First-principles data

At the ωB97M-V//ωB97X-D3(BJ) level, the gas-phase dissociative electron attachment e⁻ + SiMe3(iBu) → SiMe2(iBu) + CH3⁻ (remark: not checked against measurements) shows a thermodynamic threshold (T = 0 K) of 3.95 eV.